DFT results

Calculations on bis(ethylcyclopentadienyl)ruthenium adsorbed on a full inhibitor layer of butanoic acid (bound by nPrCOOH + OH* → C4H7O2* + H2O; 0.7 per nm²) on methylated amorphous SiO2 as a model for SiOCH, with 2.8 Si–CH3 nm⁻² and 1.4 OH nm⁻² (1.45 nm² surface unit cell) with r2SCAN+rVV10 (remark: not checked against measurements; one patch of a glass that a learned potential made; the slab may have a lower form) yield a molecular adsorption energy (negative if bound) of -0.69 eV.